r2SCAN meta-GGA predicts that one impact of a neutral 25 eV Ne atom on a-Si3N4 with F and NH (rearranged structure) (0° incidence, line of flight 1.77 Å from H located 0.7 Å above the top and 1.30 Å from N located at the top, surface temperature 0 K, at the frame of greatest force on the projectile) (remark: not checked against measurements; one trajectory, not a mean; a learned potential made the glass) has a potential energy (relative to the slab at rest and the projectile far away) of 12.88 eV.